rhombohedral Fe3Ir (No. 166), Au substitutional on Ir (AuIr), 1 in every 8 substituted | r²SCAN | density of states within about 0.4 eV of the Fermi level 0.519 states/eV per atom | spin polarisation near the Fermi level -34.51 % | net spin moment of the cell 75.22 μB | largest spin moment on one atom 3.016 μB